Computed values

crystal & symmetry & system & functional & remark & result \\
\hline
HgRhNiIn & F-43m & cell parameters taken from MgRhNiIn & r2SCAN meta-GGA & - & density of states within about 0.2 eV of the Fermi energy 0.577 states/eV per atom; mean Fermi speed 4.935 10⁵ m/s; largest local spin magnetic moment μ_spin 0.000 μB \\
Lu3Zn2Ga & P4/mmm & - & r2SCAN+D3(BJ)-ATM & - & atomic volume 20.5 Å3/atom \\
Ag2SeS & Cm & - & AM05 & - & atomic volume 20.1 Å3/atom \\
ZrNiSi2 & P4/nmm & - & DFT-LDA & - & atomic volume 14.6 Å3/atom \\
AgCd2AlSe4 & I-42m & - & HSE06 hybrid DFT & - & theoretical minimum direct band gap 1.839 eV \\
Si5C3 & Amm2 & - & r2SCAN meta-GGA & doubtful: it relaxed to a cell whose proportions differ from the given one's by over 8% & density of states within about 0.2 eV of the Fermi energy 0.231 states/eV per atom \\
Ti2TaNi & P4/mmm & - & r2SCAN meta-GGA & - & density of states within about 0.2 eV of the Fermi energy 0.807 states/eV per atom; mean Fermi speed 2.685 10⁵ m/s \\
ScRhCuAu & Pmmm & - & HSE06 hybrid DFT & doubtful: it includes the strain energy of another functional's geometry & formation enthalpy -0.72 eV per atom \\